DFT results

Q: What does r2SCAN give for Ga5P2As2Sb in Imm2, #44 (remark: without LO-TO splitting)?
A: The highest-frequency Γ mode without LO–TO splitting is 354 1/cm.

Q: What does HSE06 give for PbBi2TiO6 in R3 (remark: without LO-TO splitting)?
A: The highest-frequency Γ mode without LO–TO splitting is 650 1/cm.

Q: What does MACE-MPA-0 (machine-learned potential) give for TaCo5 in Cmmm (remark: without LO-TO splitting)?
A: The highest-frequency Γ mode without LO–TO splitting is 240 1/cm.

Task: estimate the PBEsol result for ideal β-cristobalite GaPO4 (remark: without LO-TO splitting).
Answer: highest-frequency Γ mode without LO–TO splitting 1162 1/cm

Q: What does r2SCAN give for RuPtO4 in Cmmm, #65 (biaxial ε_∥ = +1.2%, (001) plane) (remark: without LO-TO splitting)?
A: The highest-frequency Γ mode without LO–TO splitting is 705 1/cm.

Q: What does HSE06 give for Mg6TiO8 in Fm-3m, #225 (uniaxial strain ∥ [001]: -0.75%) (remark: without LO-TO splitting)?
A: The highest-frequency Γ mode without LO–TO splitting is 686 1/cm.

Q: What does r2SCAN+D3(BJ) give for Na5CuO4 in C2/m, #12 (remark: without LO-TO splitting)?
A: The highest-frequency Γ mode without LO–TO splitting is 542 1/cm.

Task: estimate the PET-OMat-S (machine-learned potential) result for In7Sb2 in P-31m, #162 (remark: without LO-TO splitting).
Answer: highest-frequency Γ mode without LO–TO splitting 84 1/cm

Task: estimate the HSE06 result for Li3Ti3Ir3SnSi2 in Imm2, #44 (biaxial ε_∥ = +2.25%, (100) plane) (remark: without LO-TO splitting).
Answer: highest-frequency Γ mode without LO–TO splitting 494 1/cm

Q: What does PBEsol give for TiIrZnAl in F-43m (remark: without LO-TO splitting)?
A: The highest-frequency Γ mode without LO–TO splitting is 297 1/cm.

Q: What does PBEsol give for Ti2VSi3 in Amm2, #38 (remark: without LO-TO splitting)?
A: The highest-frequency Γ mode without LO–TO splitting is 411 1/cm.

Task: estimate the r2SCAN result for CsLuInF7 in Amm2, #38 (remark: without LO-TO splitting).
Answer: highest-frequency Γ mode without LO–TO splitting 508 1/cm